Computed values

- NbWSe4 (P-6m2), Sb substituting for Se (next to 3 Nb), 1 in 16: MACE-MPA-0 (machine-learned potential) (remark: doubtful: it includes the strain energy of another functional's geometry) substitution energy 1.54 eV
- Ge3Si2C (P3m1), Ga replacing Si (Ga(Si)) (next to 4 Ge), substitution level 1/8: LAK (remark: doubtful: it includes the strain energy of another functional's geometry) substitution energy 0.22 eV
- wurtzite gallium phosphide, Cd replacing Ga (Cd(Ga)), 1-in-18 doping, with -0.75% equibiaxial strain parallel to (0001): PET-OMAD-S+D3(BJ) (machine-learned potential) substitution energy 1.44 eV
- Mo3CrN4 (molybdenum chromium nitride) (P-3m1), In replacing Cr (In(Cr)), substitution level 1/4: PBEsol substitution energy 3.98 eV